Computed values

Q: What does r2SCAN give for Ba2BiTaO6 (R-3) (at 6 GPa)?
A: The median energy of the optical transitions is 7.420 eV.